Simulation summary

Compound & Symmetry & System & Theory & Remark & Result \\
\hline
M'-yttrium tantalate & - & neutral $\mathrm{Li_{i}}$ defect, calculated in a cell of 24 atoms & DFT-PBEsol & doubtful: the moment doesn't fit the electron count, so bands are partly filled on this k-mesh & net spin moment of the cell 0.827 μB; largest spin moment on one atom 0.264 μB \\
cubic Al$_{3}$Ag (111) & No. 221 & film thickness 4.7 Å & DFT-PBE & doubtful: it includes the strain energy of another functional's geometry & surface energy 0.64 J/m² \\